DFT results

At the r2SCAN level, CdAu<sub>4</sub>Ge<sub>2</sub>S<sub>7</sub>(001) surface [Cc] shows a surface energy σ of 0.2 J m⁻². According to HSE06, spinel CdGa2O4 [Fd-3m] has a net magnetic moment μ of 0.0 μ_B/atom.